{"compound": "rhombohedral MnCo3(0001) surface", "space_group": "R-3m, No. 166", "system": "film thickness 3.9 Å", "method": "GGA-PBEsol", "density of states within about 0.2 eV of the Fermi level [states/eV per atom]": 1.146, "spin polarisation near the Fermi level [%]": -45.64}
{"compound": "CuAu5Sn4", "system": "(110) thin film, t ≈ 12 Å, outermost Sn atoms replaced with In", "method": "r²SCAN", "density of states within about 0.2 eV of the Fermi level [states/eV per atom]": 0.381}